{"compound": "SnCu2MgTe3Se", "space_group": "Cm, No. 8", "method": "HSE06 hybrid DFT", "ΔE_f [eV per atom]": -0.5}